First-principles data

* wurtzite Ga$_{0.75}$Sc$_{0.25}$N containing 2.08 at.% yttrium relative to total cations, fully relaxed, single Ga$_{35}$Sc$_{12}$YN$_{48}$ SQS: r2SCAN+rVV10 (remark: not checked against measurements) kt² 8.0 %